Calculated properties

Formula; Case; Method; Remark; Result
gaseous TeOF3⁺; triplet, cation of: trifluorooxotellurium; ωB97X-D3(BJ); a ground state's spin is unsure; "q_Hirshfeld(Te) 1.12 e; q_Hirshfeld(O) 0.18 e; Hirshfeld charge on each F atom -0.10 e; Hirshfeld spin on Te 0.01; Hirshfeld spin on O 1.99; Hirshfeld spin population per F atom 0.00"
gaseous Te(NMe2)⁻; singlet, anion of: (dimethylamido)tellurium; ωB97X-D3(BJ); -; "q_Hirshfeld(Te) -0.58 e; NMe₂ fragment Hirshfeld charge -0.42 e"